Computed values

Task: estimate the r²SCAN ΔSCF on r²SCAN+rVV10 geometries result for a Mo atom (in C12H31MoN4; bonded to 4 N, and to O of the surface) of reacted Mo(NtBu)2(NMe2)2 (turned into C12H31MoN4 (with H from the slab, on O)) on Si(100)-(2×1):H,OH with one of each on every dimer and all OH along the same edge of the row (adsorption density 0.42 nm⁻²) (remark: not checked against measurements; the surface is metastable, as it has a lower form; other products may be lower; less sure for a transition metal in a compound).
Answer: initial-state part of the Mo 3d5/2 shift (relative to Mo bonded to 4 N in gaseous Mo(NtBu)2(NMe2)2) 0.98 eV